MnBr$_{2}$F$_{8}$ (space group P$\bar{1}$) | r2SCAN+rVV10 | volume: 14.3 Å³/atom
CaAu$_{2}$Sn$_{2}$ (space group C2/m) | r2SCAN | volume: 24.5 Å³/atom
BaGa$_{2}$HfCl$_{8}$ (space group P2/m) | r2SCAN+rVV10 | volume: 29.1 Å³/atom
La$_{2}$Pd$_{4}$In$_{3}$ (space group Cmce) | r2SCAN | volume: 21.7 Å³/atom
EuHf(SO$_{4}$)$_{3}$ (space group R3c) | r2SCAN | volume: 16.4 Å³/atom
LaLuS$_{3}$ (space group Cmcm) | r2SCAN | volume: 23.6 Å³/atom
HfRuPtAl (space group I$\bar{4}$m2) | r2SCAN | volume: 15.7 Å³/atom
SrHfCl6 (space group R-3) | r2SCAN+rVV10 | volume: 27.7 Å³/atom